With DFT (r2SCAN), we obtain for As4Ni3PdTi2Zr in Pm a shear elastic modulus of 64.7 GPa, an E-modulus of 169 GPa, a ν of 0.30, a density ρ of 7.42 g/cm^3, a bulk modulus −V(∂P/∂V) of 143 GPa and an elastic anisotropy (universal index) of 0.10. Calculations on SrPd2Al9 in I41/amd with DFT (r2SCAN) yield a shear elastic modulus of 34.6 GPa, an E-modulus of 92.2 GPa, a ν of 0.33, a density ρ of 4.33 g/cm^3, a bulk modulus −V(∂P/∂V) of 91.8 GPa and an elastic anisotropy (universal index) of 0.66.